Computed values

[r2SCAN+SOC] Ba2Pt3AuGa4 (space group P-4m2), Ir substituting for Pt (4-fold site), 1 in 12 (remark: doubtful: it includes the strain energy of another functional's geometry): substitution energy = 0.95 eV
[r2SCAN] VMo11, (001) thin film, thickness ≈ 13 Å, indexed as {110} in the underlying cubic cell, W substituted for the outermost Mo: work function Φ = 4.93 eV
[PBEsol] BaPb2S3 (space group P-3m1, No. 164), neutral vacancy on the lead sublattice, 24-atom host supercell, chemical potentials taken from the elemental phases: energy of formation = 2.75 eV
[r2SCAN+D3(BJ)] Ba3Rh4Sn4 (space group I-42m, No. 121), aluminum at the tin position, 1 out of 12: near-Fermi-level density of states (DOS, window half-width ≈ 0.4 eV) = 0.540 states/eV per atom
[r2SCAN] IrCo6Ni5 (space group Cmmm, No. 65), neutral vacancy on the nickel sublattice (site 3 of 3), periodic cell with 36 atoms: near-Fermi-level density of states (DOS, window half-width ≈ 0.4 eV) = 0.864 states/eV per atom, spin polarization near EF = -65.00 %, net magnetic moment of the simulation cell (spin only) = 47.34 μB, largest local spin magnetic moment μ_spin = 2.059 μB
[PET-MAD-S 1.6 (machine-learned potential)] NbPdZn2 (space group P4/mmm, No. 123): C44 = 87.14 GPa, ν (Hill average) = 0.372, longitudinal sound speed in the polycrystalline material = 4.529 km s⁻¹, shear sound speed (polycrystalline) = 2.042 km s⁻¹, Debye temperature ΘD from the average sound velocity = 278.3 K
[MS-B86bl] Nb2Mo2O9N (space group P1), close pair (remark: doubtful: it includes the strain energy of another functional's geometry): E(pair) − E(isolated defects) = -0.783 eV
[PBEsol+DMFT] CoPd2Al3 (space group P4/mmm, No. 123): maximum long-time d-shell magnetic moment in the paramagnetic phase = 0.312 μB, maximum instantaneous local moment of a d shell = 1.354 μB, quasiparticle mass renormalization = 1.454
[HSE06] CsGaSe2 (space group C2/c, No. 15), neutral vacancy on the gallium sublattice, periodic cell with 32 atoms: calculated largest energy gap near the Fermi level = 2.068 eV, net magnetic moment of the simulation cell (spin only) = 1 μB, largest local spin magnetic moment μ_spin = 0.282 μB
[PBEsol+D3] AgCu9 (110) surface (space group P4/m, No. 83), thickness t = 12.2 Å (remark: doubtful): near-Fermi-level density of states (DOS, window half-width ≈ 0.2 eV) = 0.280 states/eV per atom
[r2SCAN] Ba8Cu3Au3Zn2 (space group Fmm2, No. 42): heat of formation = -0.33 eV per atom
[HSE12] Al3PAs2 (100) surface (space group I-4m2, No. 119), thickness t = 4.0 Å: valence band maximum below the vacuum level = 6.38 eV
[rVV10] ZrSnS2Se2 (space group Pmn21, No. 31), nanosheet, 2 layers thick: mean nearest-neighbour (NN) spacing = 2.588 Å, distance between the outermost atomic planes = 9.294 Å, mean layer spacing = 6.038 Å
[HSE06] FrK2Ag3Bi2 (space group R-3m, No. 166): cell volume per atom = 35.6 A^3/atom
[r2SCAN] Mo2Pd3 (space group I4/mmm, No. 139): heat of formation = -0.03 eV per atom
[PET-OMat-S (machine-learned potential)] LaPdNiSb2 (space group P4/nmm, No. 129): heat of formation = -0.82 eV per atom